First-principles data

1. amorphous InGaZnO4 (cooled at 270 K/ps), O atom (bonded to 1 In and 2 Ga at 1.84 to 2.13 Å), defect-free, quenched sample 3: r2SCAN with semicore states (remark: such values missed their lab check; a learned potential made the glass) ¹⁷O quadrupolar coupling constant C_Q 5.83 MHz